crystal & symmetry & system & theory & remark & EA [eV] \\
\hline
rhombohedral SnBiSbTe$_4$ & R3m, rhombohedral & free-standing 2D crystal, 2-layer slab & r2SCAN meta-GGA & doubtful & 4.33 \\